With r2SCAN+rVV10, we obtain for the reaction [S]* + Hf(OiPr)4 → OiPr* + [S]Hf(OiPr)3* (Hf(OiPr)4 = tetraisopropoxohafnium) at a full inhibitor layer of butanethiol (bound by BuSH → C4H9* + S* + ½ H2; 2.7 per nm²) on bare W(110) slab (supercell area of 1.48 nm²) (remark: an unconfirmed saddle) a transition-state Hf–S distance (reacting atoms) of 3.63 Å, a transition-state Hf–O distance (reacting atoms) of 2.09 Å and a transition-state O–W distance (reacting atoms) of 2.84 Å.
Calculations on the reaction [C4H9S]* + HfCp2Cl2 → Cl* + [C4H9S]Hf(C5H5)2Cl (HfCp2Cl2 = dichlorobis(cyclopentadienyl)hafnium) at a full inhibitor layer of butanethiol (bound by BuSH + OH* → C4H9S* + H2O; 3.3 per nm²) on a-HfO2 slab with 6.7 surface OH per nm² (supercell area of 1.19 nm²) with r2SCAN+rVV10 (remark: an unconfirmed saddle; one patch of a glass that a learned potential made) yield a transition-state Hf-S distance of the reacting pairs, shorter of the two of 2.66 Å, a max of the two reacting Hf-S distances at the TS of 3.07 Å, a transition-state Cl-Hf distance of the reacting pairs, shorter of the two of 2.69 Å and a max of the two reacting Cl-Hf distances at the TS of 3.39 Å.